r2SCAN+rVV10 predicts that one Kr atom on free-standing monolayer h-BN with a triangular nine-atom hole (six B and three N) whose 9 rim atoms each carry one H (TS geometry for crossing the membrane) (remark: within the noise) has a harmonic frequency of the adsorbate's highest mode (frozen substrate) of 93 cm-1, a 2nd largest harmonic wavenumber from the guest-only partial Hessian (sheet frozen) of 78 cm-1 and a real wavenumber along the path with the sheet held still of 3 cm-1. transition-state theory on ωB97M-V//r2SCAN+rVV10 predicts that the reaction O-Zr(NMe2)3* + H2O → O-Zr(NMe2)2(OH)* + HNMe2 (co-reactant's ligand exchange; following O-H* + Zr(NMe2)4 → O-Zr(NMe2)3* + HNMe2; the grafted Zr is bonded to two O of the surface) on m-ZrO<sub>2</sub>(-111) surface hydroxylated with 4.5 bridge-bonded OH per nm² (1.33 nm² surface cell) (remark: r2SCAN+rVV10 missed its lab check on barriers; a higher saddle may lie on the way; the barrier may be largely the molecule's release from another site) has a log10 r (r in s⁻¹ per free site), from the gas phase at 1 Torr and 300 °C of 0.8, a log10 r (r in s⁻¹ per free site), from the gas phase at 1 Torr and 400 °C of 0.9, a log10 of the rate coefficient in s⁻¹ for crossing the barrier out of the adsorbed state at 100 °C of -4.4, a log10 of the rate coefficient in s⁻¹ for crossing the barrier out of the adsorbed state at 200 °C of -0.8, a log10 of the rate coefficient in s⁻¹ for crossing the barrier out of the adsorbed state at 300 °C of 1.5 and a log10 of the rate coefficient in s⁻¹ for crossing the barrier out of the adsorbed state at 400 °C of 3.1. r2SCAN+rVV10 gives Ru(0001) under a methylated silica monolayer that faces it with 4 metal-bound oxygens per Si8O12 cell (mimicking a low-k dielectric surface) (remark: not checked against measurements; an idealized interface) an energy gained as the hydroxylated monolayer bonds to the metal and releases H2 (positive if favorable) of 0.621 J/m². harmonic transition-state theory on RPBE//rev-vdW-DF2 gives the dissociation of SiI<sub>2</sub>N(C(CH<sub>3</sub>)(NCH(CH<sub>3</sub>)<sub>2</sub>))(CH(CH<sub>3</sub>)<sub>2</sub>)* into SiIN(C(CH<sub>3</sub>)(NCH(CH<sub>3</sub>)<sub>2</sub>))(CH(CH<sub>3</sub>)<sub>2</sub>)* and I* on the Si-terminated CoSi<sub>2</sub>(111) surface a base-10 logarithm of the forward reaction rate constant in s⁻¹ at 200 °C of 12.3, a base-10 logarithm of the forward reaction rate constant in s⁻¹ at 300 °C of 12.4, a base-10 logarithm of the forward reaction rate constant in s⁻¹ at 400 °C of 12.5 and a log10 of the reverse reaction rate per site in s⁻¹ at unit coverages and 300 °C of 4.8. r2SCAN+rVV10 predicts that the reaction O-[C3H9Si]* + MoOCl4 → O-MoOCl3* + [C3H9Si]Cl at a full inhibitor layer of (dimethylamino)trimethylsilane (bound by SiMe3(NMe2) + H* → SiC3H9* + C2H7N; 2.7 per nm²), less one molecule per cell, on amorphous Al2O3 with 7.2 OH per nm² (1.11 nm² cell) (remark: one patch of a glass that a learned potential made; the slab has a lower form) has a partial charge of the reacting O atom at the transition state from Bader analysis of -1.38 e, a partial charge of the reacting Si atom at the transition state from Bader analysis of 2.91 e, a partial charge of the reacting Mo atom at the transition state from Bader analysis of 2.50 e and a partial charge of the reacting Cl atom at the transition state from Bader analysis of -0.65 e. scalar-relativistic r2SCAN predicts that a pair of neutral Zn and Pt atoms in vacuum (lowest-energy electronic state found) has a highest occupied molecular orbital energy at a separation of 1.4 Å of -4.64 eV, a highest occupied molecular orbital energy at a separation of 1.5 Å of -4.74 eV, a highest occupied molecular orbital energy at a separation of 1.6 Å of -4.87 eV, a highest occupied molecular orbital energy at a separation of 1.8 Å of -4.85 eV, a highest occupied molecular orbital energy at a separation of 2 Å of -4.59 eV and a highest occupied molecular orbital energy at a separation of 2.2 Å of -4.63 eV. HSE06 on r2SCAN geometries predicts that C interstitial at the C-core 30° basal Shockley partial dislocation in SiC (silicon carbide) (No. 186) (4H polytype, Burgers vector 1/3⟨1-100⟩, line along ⟨11-20⟩, glide plane (0001), core structure: glide set, with its core atoms paired along the line, one defect per 12.3 Å of line) (remark: the same calculation in r2SCAN missed its lab check in Si; the core shifts or is rebuilt, so it depends on the defects' spacing) has a binding energy to the dislocation in charge state 0 (positive = attractive) of 4.82 eV, a binding energy to the dislocation in charge state +2 (positive = attractive) of 4.10 eV and a binding energy to the dislocation in charge state +1 (positive = attractive) of 4.58 eV. ωB97M-V/SMD//B3LYP-D4 with no outer waters gives aqueous [Si(C6H5O2)(OH)3] (tetrahedral, singlet, ligand bound by 1 phenolic O, protonated at phenolic O; ligand, in any protonation state: catecholate) an intrinsic atomic orbital (IAO) charge of the Si atom of 1.95 e, an intrinsic atomic orbital charge on the catecholate ligand of -0.47 e, a mean partial charge per coordinated hydroxide in the intrinsic atomic orbital basis of -0.49 e and a most positive H atomic charge (IAO) of 0.430 e. r2SCAN meta-GGA predicts that the Σ53 (6-41)[11-2] symmetric tilt grain boundary in CsCl-type RhAl (remark: not checked against measurements) has a γ<sub>GB</sub> of 1.688 J/m^2 and a V<sub>exc</sub> per unit area of 0.43 Å. PBE0-D3(BJ)//ωB97X-D3(BJ) gives the gas-phase EI fragmentation AlF<sub>2</sub>I + e⁻ → [AlFI]⁺ + F + 2e⁻ (remark: not checked against measurements) a reaction threshold energy from thermochemistry at 0 K of 14.14 eV. HSE06 on r2SCAN geometries gives an O atom (bonded to 3 In; 3.10 Å from the defect) at interstitial H (charge -1; as H on metal; nearest metals In at 1.9 Å, In at 2.1 Å, In at 3.6 Å, In at 3.7 Å and In at 3.8 Å) in amorphous indium-zinc oxide (2:1 In:Zn) (remark: such values missed their lab check; a learned potential made the glass; usually not the lowest form at this charge) a ¹⁷O NMR quadrupolar coupling parameter C_Q of 4.10 MHz. r2SCAN+rVV10 predicts that polar orthorhombic Hf<sub>0.5</sub>Zr<sub>0.5</sub>O<sub>2</sub> (space group Pca2₁) (ε<sub>biax</sub> = +1%, (011) film, one Hf<sub>16</sub>Zr<sub>16</sub>O<sub>64</sub> SQS, monodomain, axes: 1 long, 3 along P (P = 0 in fluorite)) (remark: not checked against measurements) has a stress-form piezoelectric constant (e33) of -1.58 C/m2, a stress-form piezoelectric constant (e31) of -2.11 C/m2, a stress-form piezoelectric constant (e32) of -1.82 C/m2, a stress-form piezoelectric constant (e15) of -0.37 C/m2 and a stress-form piezoelectric constant (e24) of 0.64 C/m2. collision-limit rate theory on PBE0-D3(BJ)//ωB97X-D3(BJ) gives the gas-phase formation of NiH(CH<sub>2</sub>CHCH<sub>2</sub>) and BH<sub>2</sub>CH<sub>2</sub>CHCH<sub>2</sub> from Ni(CH<sub>2</sub>CHCH<sub>2</sub>)<sub>2</sub> and BH<sub>3</sub> via ligand exchange (remark: not checked against measurements; no saddle was found, and the real rate may be far lower) a log10 of an upper bound on the high-pressure-limit rate coefficient in cm³ molecule⁻¹ s⁻¹ at 100 °C of -22.9, a log10 of an upper bound on the high-pressure-limit rate coefficient in cm³ molecule⁻¹ s⁻¹ at 200 °C of -19.4, a log10 of an upper bound on the high-pressure-limit rate coefficient in cm³ molecule⁻¹ s⁻¹ at 300 °C of -17.1 and a log10 of an upper bound on the high-pressure-limit rate coefficient in cm³ molecule⁻¹ s⁻¹ at 400 °C of -15.6. PBEsol + transition-state theory with r2SCAN vibrations gives NiAl (nickel monoaluminide) (No. 221) (Al excess of 0.2 at.%) (remark: the same calculation in r2SCAN missed its lab check on diffusion in compounds; a lower path may exist) an activation energy for net-transport (not tracer) diffusion of Al at 300 °C of 3.31 eV, a log10 of the mass-transport (non-tracer) diffusion coefficient of Al in cm²/s at 100 °C of -45.8, a log10 of the mass-transport (non-tracer) diffusion coefficient of Al in cm²/s at 300 °C of -30.7 and a log10 of the mass-transport (non-tracer) diffusion coefficient of Al in cm²/s at 400 °C of -26.3. r2SCAN + SOC + Boltzmann transport with a constant mean free path gives Zr<sub>2</sub>Sb (No. 139) (r2SCAN-relaxed structure) (remark: not checked against measurements) a transverse orbital magnetoresistance Δρ/ρ at Bλ = 100 T nm (averaged over three axes) of 2.1 %, a transverse orbital magnetoresistance Δρ/ρ at Bλ = 1000 T nm (averaged over three axes) of 59 %, a longitudinal orbital magnetoresistance Δρ/ρ at Bℓ = 100 T nm, averaged over three axes of 0.98 % and a longitudinal orbital magnetoresistance Δρ/ρ at Bℓ = 1000 T nm, averaged over three axes of 19 %. HSE06 on r2SCAN geometries predicts that an O atom (bonded to 4 Zn; 2.81 Å from the defect) at an O vacancy holding one H (charge +1; as H on metal; the missing O was bonded to 4 Zn; nearest metals Zn at 1.7 Å, Zn at 2.1 Å, Zn at 2.7 Å, Zn at 2.7 Å and Ga at 3.2 Å) in amorphous Ga-Zn oxide (Ga:Zn = 1:5) (remark: such values missed their lab check; a learned potential made the glass) has a ¹⁷O NMR quadrupolar coupling parameter C_Q of 5.09 MHz. r2SCAN-D4//ωB97X-D3(BJ) predicts that the gas-phase electron-impact dissociative ionization e + Mo(C6H6)(CO)2 → Mo(CO)2⁺ + C6H6 + 2e (remark: not checked against measurements) has a reaction threshold energy from thermochemistry at 0 K of 10.16 eV. r2SCAN+rVV10 gives orthorhombic Pca2₁ HfO<sub>2</sub> with Zr on 50% of cation sites, the dopants ordered in consecutive neighbouring cation planes perpendicular to the polar phase's b axis (zero stress, Hf<sub>16</sub>Zr<sub>16</sub>O<sub>64</sub> supercell, homogeneous polarization switching via the tetragonal phase) a V<sub>TS</sub> per cation of 33.55 Å3 and a calculated bandgap (at the transition state) of 4.88 eV. TASK predicts that fcc calcium (No. 225) (remark: not checked against measurements) has a total Fermi surface area, summed over both spins of 18.5 Å⁻², an average Fermi velocity of 6.13 ×10⁵ m/s and a density of states at the Fermi level of 1.02 states/(eV atom). rev-vdW-DF2 gives the reaction SiCl2OC(CH3)(CHC(CH3)(O))* → acac* + SiCl2* on Ru/Si-terminated CsCl-type RuSi(110) (acac: acetylacetonate) a transition-state O–Si bond length for the bond being broken of 2.93 Å, an absolute value of the transition-state imaginary frequency, frozen slab of 30 cm-1, a net atomic Bader charges summed over the adsorbate in the transition state of -0.82 e and a zero-point energy correction to the forward activation energy of -0.02 eV. DFT-LDA gives an NbOI2-type monolayer of NbOBr2 (at +4% strain along the metal-oxygen chain axis with the other axis held, relaxed from a polar start) (remark: the same calculation in r2SCAN+rVV10 missed its lab check) a polar displacement of the metals along the metal-oxygen chain axis of 0.188 Å. ωB97X-D3(BJ) predicts that gaseous GaCl(NH2)2 (name: diamidochlorogallium) has a Ga–Cl interatomic distance of 2.142 Å, a Ga(center)–N(ligand) distance of 1.806 Å, a θ(Cl–Ga–N) of 117 degrees and a N–Ga–N angle of 126 degrees. r2SCAN-D4//ωB97X-D3(BJ) gives the gas-phase dissociative ionization e⁻ + GeMe3(OCH2CF3) → GeMe3⁺ + OCH2CF3 + 2 e⁻ (remark: not checked against measurements) a reaction threshold energy from thermochemistry at 0 K of 10.29 eV. r2SCAN+rVV10 gives the band of the bend of OH bonded to Mo and Zn (the higher in wavenumber of 2 such; one mode per cell) at the reacting site after the step O-H* + MoO2Cl2 → O-MoO2Cl* + HCl on hydroxylated w-ZnO(0001) with a bridging OH density of 5.6 nm⁻² (cell area 1.1 nm²) (remark: such values missed their lab check in r2SCAN+rVV10; the slab has an unscreened polarization field; the product may have lower forms) a harmonic vibrational frequency of 894 cm-1 and a harmonic frequency with H replaced by D of 669 cm-1.